Calculated properties

| Compound | Case | Theory | Remark | two-surface average ionization energy (IE) [eV] | Mean of the top- and bottom-surface EAs [eV] | Calculated energy gap (counting any surface states) [eV] |
|---|---|---|---|---|---|---|
| vacuum-separated HfO₂ (100) slab containing 6 cation planes and constructed from the nonpolar orthorhombic structure (space group Pbcn) | 4.9 × 5.7 × 5.2 Å cell setting, +3% equibiaxial strain, adsorbate-free | HSE06 on r2SCAN+rVV10 geometries | not checked against measurements; the k-mesh can miss a band edge | 8.62 | 2.76 | 5.86 |